DFT results

neutral S atom interacting with a neutral As atom in vacuum, lowest electronic state found, the interaction energy over the bare nuclei's repulsion by scalar-relativistic r²SCAN (remark: not checked against measurements) → screening function χ at an internuclear separation of 0.2 Å 0.261, screening function χ at an internuclear separation of 0.25 Å 0.202, screening function χ at an internuclear separation of 0.3 Å 0.157, screening function χ at an internuclear separation of 0.35 Å 0.124, screening function χ at an internuclear separation of 0.4 Å 0.100, screening function χ at an internuclear separation of 0.45 Å 0.0832
amorphous In-Ga-Zn oxide (In:Ga:Zn = 2:1:1), O atom (bonded to 2 In, 1 Ga and 1 Zn; 3.35 Å from the defect) at an O vacancy holding one H (charge +1; as H on metal; the missing O was bonded to 1 In, 1 Ga and 1 Zn; nearest metals Zn at 1.7 Å, In at 2.1 Å, Ga at 2.5 Å, Ga at 3.0 Å and Zn at 3.6 Å) by HSE06 on r²SCAN geometries (remark: such values missed their lab check; a learned potential made the glass; includes a lasting rearrangement of the glass) → ¹⁷O NMR quadrupolar coupling parameter C_Q -2.67 MHz
gas-phase addition of NH3 to Ta((CH3)3CN)(N(CH3)2)3 to give Ta((CH3)3CNH)(N(CH3)2)3(NH2) (with NH3 as the second reactant) by transition-state theory with Eckart tunneling on ωB97M-V//ωB97X-D3(BJ) (remark: not checked against measurements; may be far slower at low pressure) → high-pressure-limit log₁₀(reaction efficiency per collision) at 100 °C -11.7, high-pressure-limit log₁₀(reaction efficiency per collision) at 200 °C -10.3, high-pressure-limit log₁₀(reaction efficiency per collision) at 300 °C -9.3, high-pressure-limit log₁₀(reaction efficiency per collision) at 400 °C -8.5
gas-phase dissociative ionization e⁻ + Zn(OH)(acac) → Zn(acac) + OH⁺ + 2 e⁻, acac: acetylacetonato by PBE0-D3(BJ)//ωB97X-D3(BJ) (remark: not checked against measurements) → thermochemical threshold at 0 K 17.01 eV
the reaction NH2NH* → NHNH* + H* on N-terminated ε-TaN(10-11) by r²SCAN+rVV10//rev-vdW-DF2 (remark: the same calculation in rev-vdW-DF2 missed its lab check) → activation energy (Ea) relative to the adsorbed reactant state 0.53 eV
lone lithium atom on a free-standing one-layer 1H-MoS2 membrane with a top-side S vacancy dimer, where it lands from below by r²SCAN+rVV10 (remark: this method missed its lab check) → height above the mid-plane of the sheet -3.07 Å
gas-phase reaction SiI3N(CH3)2 → SiIN(CH3)2 + I2 by transition-state theory on PBE0-D3(BJ) with Lindemann falloff (remark: the same calculation in ωB97M-V missed its lab check on main-group rates; the saddle lies below the separated products) → log10(k_uni/s⁻¹) at 300 °C, 100 Pa N2 buffer gas -10.0
single Cu adatom on a free-standing pristine 1H-NbS2 monolayer, where it lands by rev-vdW-DF2 → Bader charge of Cu 0.53 e, m_Hirshfeld(Cu) 0.00 μB, total spin magnetic moment 0 μB, minimum Cu–S separation 2.25 Å, minimum Cu–Nb separation 2.71 Å
amorphous SiO2 with 4.1×10¹⁴ OH/cm², MoOCl4 adsorbed on a full inhibitor layer of butylphosphonic acid (bound by BuPO3H2 + OH* → PC4H10O3* + H2O; 3.4 per nm²), less one molecule per cell,, 1.45 nm² cell by r²SCAN+rVV10 (remark: not checked against measurements; one patch of a glass that a learned potential made; the slab has a lower form) → ΔE_ads for the molecularly adsorbed state (negative = stable) -1.31 eV
LaF3(0001), top La atom (originally bonded to 9 F) carrying 3 OCH3 (the surface has 3 F fewer), 1.33 nm² cell by r²SCAN+rVV10 → net Bader charge on the La atom 2.35 e, total Bader charge on the ligands -2.18 e, outward shift of the La atom 0.01 Å, minimum bond length of the La atom to the surface 2.43 Å, remaining back-bond count of the La atom to the surface 6
an O vacancy near the interface of amorphous Al2O3 on bixbyite In2O3(001), 0.0 Å into the bixbyite In2O3 from interface 1, total charge +1, reaction: H in the O vacancy → the vacancy + H on a nearby anion by DFT-r2SCAN (remark: one path at one site in one model; not checked against measurements) → ΔE‡ (forward) 1.93 eV
gas-phase oxidative addition Ru(cymene) + HI → RuH(cymene)I, cymene: p-cymene by ωB97M-V//ωB97X-D3(BJ) (ωB97X-V for some structures) (remark: this method missed its lab check on transition metals' reaction enthalpies) → ΔH of reaction at 298 K -269.9 kJ mol⁻¹, ΔG_rxn (100 °C, 1 bar) -209.5 kJ mol⁻¹, ΔG_rxn (200 °C, 1 bar) -192.6 kJ mol⁻¹, ΔG_rxn (300 °C, 1 bar) -175.7 kJ mol⁻¹, ΔG_rxn (400 °C, 1 bar) -158.8 kJ mol⁻¹
CH2 adsorbed on Ir(111) precovered with 7.8 CH per nm², 1.03 nm² cell by r²SCAN+rVV10//rev-vdW-DF2 (remark: the same calculation in rev-vdW-DF2 missed its lab check on clean surfaces) → ΔEf [CH4(g)/H2(g) reference] 0.96 eV
a shorted capacitor of polar (Pca21) Hf0.5Zr0.5O2 (111) between Ru(0001) electrodes, 6 cation planes thick, ordered alloy, hcp Ru strained to fit the film, abrupt single-domain model, polarization counted from cubic fluorite, with Ta in place of all the outermost cations and 1/2 O added for each outermost cation at its top interface, polarized away from the top interface, planes counted from the interface that the polarization points away from by r²SCAN+rVV10 (remark: not checked against measurements) → layer-resolved out-of-plane cation–anion polar shift (cation layer 1) -0.03 Å, layer-resolved out-of-plane cation–anion polar shift (cation layer 2) 0.20 Å, layer-resolved out-of-plane cation–anion polar shift (cation layer 3) 0.20 Å, layer-resolved out-of-plane cation–anion polar shift (cation layer 4) 0.20 Å, layer-resolved out-of-plane cation–anion polar shift (cation layer 5) 0.20 Å, layer-resolved out-of-plane cation–anion polar shift (cation layer 6) 0.25 Å
amorphous oxide with a metal composition of In:Ga:Zn = 3:1:2, Zn atom (bonded to 4 O at 1.96 to 2.10 Å), defect-free, quenched sample 4 by r²SCAN with semicore states (remark: such values missed their lab check; a learned potential made the glass) → zinc-67 quadrupolar coupling C_Q -23.9 MHz
elementary step CHCC* + * → CH* + C2* on Si-terminated TaSi2(10-12) by harmonic transition-state theory on RPBE//rev-vdW-DF2 → log10 of the backward rate constant in site⁻¹ s⁻¹ at 300 °C and unit coverages 3.4